We ran GGA-PBE on a neutral W-on-Nb antisite defect (W$_\text{Nb}$) (site 3 of 3) in Nb$_{3}$S$_{7}$SeW [P3m1] (36 atoms per supercell, pure elements as reference) (remark: doubtful: it includes the strain energy of another functional's geometry) and found that its formation energy E$_{f}$ is 0.51 eV.
We ran r²SCAN+rVV10 on TaNbW2S8 [Pmm2] (remark: doubtful) and found that its density of states N(E) averaged over approximately E$_{F}$ ± 0.4 eV is 0.318 states/eV per atom.
We ran revPBE on Si substituting for Al in Ag2Cu2Al [R3m] (14.3% Si) and found that its density of states N(E) averaged over approximately E$_{F}$ ± 0.4 eV is 0.292 states/eV per atom.
When a (10$\bar{1}$0) slab of ZnO (zinc(II) oxide) (film thickness 11.4 Å) is calculated with HSE06@PBE, the electron affinity χ is 4.67 eV. In experiments on the (10-10) surface of ZnO (P63mc), the electron affinity is 4.6 eV (single crystal, (10-10) face, sputtered and annealed, extrapolated to time zero after annealing, ARUPS).
We ran PET-MAD-S 1.6+D3(BJ) (machine-learned potential) on Zn2PBr [P3m1] and found that its average volume per atom is 23.1 Å³/atom.
We ran GGA-PBEsol on the (110) full-Heusler AlCo$_{2}$Fe surface (film thickness 6.0 Å) and found that its surface energy σ is 2.61 J m-2.
When a neutral C-on-Si antisite defect (C$_\text{Si}$) (next to 2 C) in CGe$_{3}$Si$_{4}$ [Amm2] (32 atoms per supercell) is calculated with GGA-PBEsol, the density of states N(E) averaged over approximately E$_{F}$ ± 0.4 eV is 0.249 states/eV per atom.
We ran PBE+D3(BJ) on Br incorporated on the S sublattice (Br$_\text{S}$) in 1T-niobium disulphide (doped at 1 in 18, biaxially strained by +1% in the (0001) plane) and found that its density of states N(E) averaged over approximately E$_{F}$ ± 0.4 eV is 0.398 states/eV per atom.
When the (110) CuTi surface [P4/mmm] (film thickness 5.6 Å) is calculated with LDA, the mean nearest-neighbour distance is 2.558 Å, the geometric slab thickness excluding atomic radii is 3.708 Å and the minimum atomic pair distance r$_{min}$ is 2.514 Å.
We ran r²SCAN on N$_{3}$Sc$_{2}$Y [Immm] (remark: without LO-TO splitting) and found that its top zone-centre optical mode is 557 1/cm.
We ran GGA-PBEsol on the (010) C$_{3}$GeSi$_{4}$ surface [Cm] (film thickness 6.4 Å) and found that its surface energy σ is 1.17 J m-2.
We ran r²SCAN on GeHfO$_{8}$SiSn [P2] (remark: doubtful: it includes the strain energy of another functional's geometry) and found that its formation enthalpy is -2.51 eV atom⁻¹.
We ran GGA-PBE on the (100) O$_{2}$Rb$_{2}$Sn surface [P2$_{1}$2$_{1}$2$_{1}$] (film thickness 5.9 Å) and found that its valence band maximum below the vacuum level is 2.88 eV.
We ran PBE0@PBE on the (10-10) surface of wurtzite CdTe [P63mc] (7.9 Å film) and found that its valence band maximum below the vacuum level is 6.14 eV. Experiment gives CdTe (F-43m) an ionisation energy of 5.9 eV (photoemission threshold).
We ran GGA-PBE on a (100) slab of InBi (indium monobismuthide) [P4/nmm] (film thickness 9.9 Å) and found that its surface energy σ is 0.37 J m-2.
When MnSe (manganese(II) selenide) [R$\bar{3}$m] is calculated with GGA-PBE, the calculated largest energy gap near the Fermi level is 0.590 eV and the calculated electronic gap between occupied and empty levels is 0.590 eV. In experiments on MnSe (NaCl type, Fm-3m), the band gap is 2.5 eV.
When a freestanding sheet of ordered InSe$_{0.5}$S$_{0.5}$ [R3m] (thickness of 4 layers) is calculated with HSE06@PBE (remark: doubtful), the electron affinity χ is 5.03 eV.
When the (010) ordered Hf$_{0.5}$Zr$_{0.5}$O$_{2}$ surface [Cmmm] (film thickness 13.8 Å) is calculated with HSE06@PBE, the calculated electronic band gap is 5.45 eV.
When the (110) beta-elemental tin surface [I4$_{1}$/amd] (film thickness 6.3 Å) is calculated with LDA (VWN) (remark: doubtful: it includes the strain energy of another functional's geometry), the surface energy σ is 0.78 J m-2. Experiment gives Sn (I41/amd) a mean surface energy of 0.685 J/m² (in Sn vapour, wire stretching).
When the (001) Co$_{2}$Pd surface [Immm] (film thickness 7.9 Å) is calculated with GGA-PBEsol, the work function Φ is 4.28 eV.
When Ge$_{2}$NiPt [Pmn2$_{1}$] is calculated with optB88-vdW (remark: doubtful: it includes the strain energy of another functional's geometry), the formation enthalpy is -0.35 eV atom⁻¹.
When a film, in (010) orientation, of ordered NiGe$_{0.5}$Si$_{0.5}$ (approximately 12 Å thick, indexed in the unit cell of the ordered structure) is calculated with LDA, the density of states N(E) averaged over approximately E$_{F}$ ± 0.2 eV is 0.510 states/eV per atom.
We ran GGA-PBE on the (11-20) surface of NaYO2 [R-3m] (6.8 Å film) and found that its mean nearest-neighbour distance is 2.196 Å, its geometric slab thickness excluding atomic radii is 4.826 Å and its minimum atomic pair distance r$_{min}$ is 2.133 Å.
We ran optB88-vdW on the (11-20) surface of HfZrN2 [P-6m2] (9.4 Å film) and found that its work function Φ is 3.99 eV.
We ran LDA on a freestanding sheet of ReSSe$_{3}$V (remark: doubtful) and found that its electron affinity χ is 4.28 eV.
We ran WC on a film, in (001) orientation, of ScS (scandium monosulphide) (roughly 8 Å in thickness, outermost Sc sites occupied by Sn) and found that its density of states N(E) averaged over approximately E$_{F}$ ± 0.2 eV is 0.435 states/eV per atom.
We ran WC on the (001) C$_{3}$Nb$_{2}$Ta surface [I4/mmm] (film thickness 20.2 Å) and found that its density of states N(E) averaged over approximately E$_{F}$ ± 0.2 eV is 0.327 states/eV per atom.
We ran optB88-vdW on a sheet of WMoS4 [Pmma] (3 layers) and found that its cleaving energy is 0.45 J m-2.
When a freestanding sheet of SSb$_{2}$SeTe [R3m] (1-layer) is calculated with r²SCAN+rVV10, the calculated E$_{g}$ (direct) is 1.246 eV.
When ordered Mg$_{0.75}$Zn$_{0.25}$SiO$_{3}$ [C2] is calculated with PBE+D3(BJ) (remark: doubtful: it includes the strain energy of another functional's geometry), the formation energy referenced to the Ibam phases of ZnSiO$_{3}$ and MgSiO$_{3}$ is -3.341 meV per atom.
We ran GGA-PBE on the (010) Ge$_{3}$LiSr$_{2}$ surface [Pnnm] (film thickness 11.7 Å) (remark: doubtful: it includes the strain energy of another functional's geometry) and found that its surface energy σ is 0.42 J m-2.
We ran GGA-PBE on Sb substituting for N (site 2 of 6) in InAlN2 [Cm] (1 in 18) and found that its a-axis lattice constant is 11.32 Å, its b lattice parameter is 3.395 Å, its c is 9.643 Å, its average bond length at the dopant site (4 nearest neighbors) is 2.481 Å and its change in cell volume per atom is 6.269 %.